Computed values

BaBi2HfO6 (space group R3) (+2.25% shear strain between [0001] and [1-100]) was studied in mBEEF, where its computed VBM–CBM gap equals 3.37 eV.
Within GGA-PBEsol, U2Ni2In (space group P4/mbm) (+2.4% biaxial strain in the (001) plane) is found to have a magnetic moment per atom of 0.46 Bohr magnetons per atom.
CaCoGe (space group P4/nmm) was studied in SevenNet-l3i5 (machine-learned potential) (remark: doubtful: it relaxed to a cell whose proportions differ from the given one's by over 8%), where its frequency of the lowest Γ-point optical mode (negative values denote imaginary frequencies) equals 102.1 cm^-1.
CsScMnI6 (space group P312) was studied in MGGAC, where its magnetic moment per atom equals 0.56 Bohr magnetons per atom.
MnFe8Pd2Ni (space group Pmm2) (+1.2% uniaxial strain along [001]) was studied in HSE, where its average DOS within approximately ±0.4 eV of the Fermi level equals 0.345 states/eV per atom, its spin polarisation in the vicinity of the Fermi level equals -50.33 % and its maximum atom-resolved spin moment equals 3.654 Bohr magnetons.
Within AM05, Ti2ReIr2CoAl2 (space group P-4m2) is found to have a cell volume per atom of 13.6 Å^3/atom.
Ag5Al4 (space group P-1) was studied in GGA-PBEsol, where its average DOS within approximately ±0.2 eV of the Fermi level equals 0.207 states/eV per atom.
Within rVV10, Ni2PtAl3 (space group P3m1) (+1% biaxial strain in the (10-10) plane, other dimensions held) is found to have an average DOS within approximately ±0.2 eV of the Fermi level of 0.545 states/eV per atom, a strain-induced change in total energy of 2.783 meV/atom and an avg. in-plane stress (+ = tension) of 3.095 GPa.
Cs2KRbMg2Cd2Sb4 (space group Fmm2) (+2.4% uniaxial strain along [100]) was studied in HSE, where its a equals 9.992 Å, its unit-cell parameter b equals 9.756 Å, its c equals 17.71 Å, its theoretical density equals 4.428 g cm⁻³, its mean nearest-neighbour (NN) spacing equals 3.213 Å and its minimum first-shell coordination distance d_min of Rb equals 3.736 Å.
CaLaIrCo (space group Amm2) was studied in PET-OMat-S (machine-learned potential), where its G_Hill equals 20.44 GPa, its VRH-averaged elastic modulus E equals 54.50 GPa, its Poisson's ratio (Voigt–Reuss–Hill average) equals 0.333, its isotropic aggregate VP equals 3.317 km s⁻¹, its shear sound speed (polycrystalline) equals 1.660 km s⁻¹ and its Debye temperature derived from elastic moduli equals 192.0 K.
Rb4In4As3P (space group P1) was studied in DFT-LDA (remark: doubtful: it includes the strain energy of another functional's geometry), where its heat of formation equals -0.42 eV per atom.
ordered TiGa0.75Al0.25 (space group Pmm2) was studied in MS-B86bl, where its heat of formation equals -0.47 eV per atom.
LaClAt2 (space group R3m) (+3% biaxial strain in the (0001) plane) was studied in DFT-LDA, where its computed minimum direct energy gap equals 1.940 eV.
Ta2CrCo (space group P4/mmm) was studied in optB86b-vdW, where its average DOS within approximately ±0.2 eV of the Fermi level equals 0.834 states/eV per atom and its ⟨vF⟩ equals 3.004 10⁵ m/s.
Within GGA-PBEsol, V2GaS4 (space group I41/amd) (+2% uniaxial strain along [110]) is found to have a magnetic moment per atom of 0.00 Bohr magnetons per atom.
Cu4P3Te4 (space group P-1) was studied in r²SCAN, where its theoretical density equals 5.654 g cm⁻³, its mean nearest-neighbour (NN) spacing equals 2.359 Å, its a equals 6.598 Å, its unit-cell parameter b equals 7.396 Å, its c equals 11.16 Å and its average distance from the Te site to its first coordination shell equals 2.610 Å.